Computed values

With LC-ωPBE-D3(BJ)/SMD//B3LYP-D4, we obtain for the aqueous cleavage of the Si-Si bond of SiF3-SiH2OH (a cluster model of silicon) by HF2⁻ (3 further explicit waters, etchant at 1 mol/L, associative path) (remark: this method missed its lab check) a ΔG(INT3) vs. separated reactants (bond broken, new group on the center, 25 °C) of 43.7 kJ mol⁻¹, a G_rel (TS4, Si-O formation, 25 °C, zero at separated reactants) of 54.5 kJ mol⁻¹, a ΔG_INT4 relative to infinitely separated reactants (bond cleaved, new group on the centre), 25 °C of 28.9 kJ mol⁻¹, a Gibbs free energy of the fifth transition state (3 H transfers) relative to the separated reactants at 25 °C of 35.3 kJ mol⁻¹ and a ΔG(separated reactants → product complex) at 25 °C of -158.8 kJ mol⁻¹. With ωB97M-V/SMD//B3LYP-D4, we obtain for the aqueous cleavage of the Si-O bond of SiF3-OAl(OH)3⁻ (a cluster model of a silicate of Al) by water (helped by H3PO4) (extra explicit waters: 3, etchant: 1 M, mechanism: associative) (remark: this method missed its lab check; includes the metal's uptake of water; the metal may hold too few waters; forms with a further bridge, which can be much lower, were left out) a Gibbs free energy change for forming the third intermediate (adduct) from the isolated reactants at 25 °C of -2.1 kJ mol⁻¹, a ΔG(INT4) vs. separated reactants (adduct, 25 °C) of 1.7 kJ mol⁻¹ and a ΔG(separated reactants → product complex) at 25 °C of 3.5 kJ mol⁻¹. Calculations on the aqueous cleavage of the Si-N bond of SiF3-N(SiH3)2 (a cluster model of silicon nitride) by H2O2 (keeping its O-O bond) (3 further explicit waters, etchant at 1 mol/L, associative path) with PBE0-D3(BJ)/SMD//B3LYP-D4 (remark: this method missed its lab check) yield a Gibbs free energy change for forming the third intermediate (adduct) from the isolated reactants at 25 °C of 13.4 kJ mol⁻¹, a G_rel (TS4, Si-O formation, 25 °C, zero at separated reactants) of 42.7 kJ mol⁻¹, a ΔG(INT4) vs. separated reactants (adduct, 25 °C) of 32.8 kJ mol⁻¹, a Gibbs free energy of the fifth transition state (3 H transfers) relative to the separated reactants at 25 °C of 36.5 kJ mol⁻¹, a ΔG for forming the fifth intermediate, an adduct, from the separate reactants at 25 °C of 21.5 kJ mol⁻¹ and a Gibbs energy of the sixth transition state relative to the separated reactants (Si-N breaks and H transfer, 25 °C) of 42.6 kJ/mol. Calculations on attack by two HF(aq) on the SiN_x model cluster Si(NHSiH3)(NH2)2-NHSiH3 with rupture of the Si–N bond (associative mechanism, 3 additional explicit waters, preformed etchant complex at 1 mol/L) with ωB97M-V/C-PCM//B3LYP-D4 (remark: this method missed its lab check) yield a Gibbs free energy change for forming the third intermediate (adduct) from the isolated reactants at 25 °C of -85.4 kJ mol⁻¹, a Gibbs free energy of the fourth transition state (H transfer) relative to the separated reactants at 25 °C of -47.3 kJ mol⁻¹, a ΔG(INT4) vs. separated reactants (adduct, 25 °C) of -42.1 kJ mol⁻¹, a Gibbs energy change from the isolated reactants to the fifth transition state (H transfer) at 25 °C of -46.3 kJ mol⁻¹, a ΔG for forming the fifth intermediate, an adduct, from the separate reactants at 25 °C of -51.2 kJ mol⁻¹ and a ΔG‡ of the Si-N bond-breaking transition state TS6 with respect to the separated reactants at 25 °C of -42.0 kJ mol⁻¹. With PBE0-D3(BJ)/SMD//B3LYP-D4, we obtain for the aqueous cleavage of the Si-O bond of Si(C6H5)(OH)2-OSiH3 (a cluster model of a low-k film or a silane's monolayer) by HF with H3O⁺ (associative mechanism, 3 additional explicit waters, preformed etchant complex at 1 mol/L) (remark: this method missed its lab check) a Gibbs free energy change for forming the third intermediate (adduct) from the isolated reactants at 25 °C of 41.2 kJ mol⁻¹ and a ΔG(separated reactants → product complex) at 25 °C of 1.5 kJ mol⁻¹.